compound  symmetry  system  functional  remark  total (electronic + ionic) dielectric constant  observed
ZnAl2HfO6  P-3m1  -  PBE+D3(BJ)  doubtful  12.7  -
ZrO2 (zirconium dioxide)  P42/nmc  -  LDA  -  40.4  static permittivity = 26 (tetragonal, ceramic, 298 K, at 100 kHz)
RbAu3Se2  P-3m1  -  PBEsol  -  11.0  -
GaAlN2  R-3m  -  PBEsol  -  30.0  -
PbSi3C4  Amm2  -  PBEsol  doubtful  12.8  -
fluorite-type strontium chloride  Fm-3m  (001) in-plane biaxial strain of +1%  r2SCAN+D3(BJ)-ATM  -  7.4  unstrained SrCl2 (Fm-3m): static permittivity = 9.19 (298 K)
K5CuSb2  R-3m  +1.2% biaxial strain in the (0001) plane  PBEsol  doubtful  15.5  -
NaMgAs  P4/nmm  -1% uniaxial strain along [100]  r2SCAN  -  15.4  -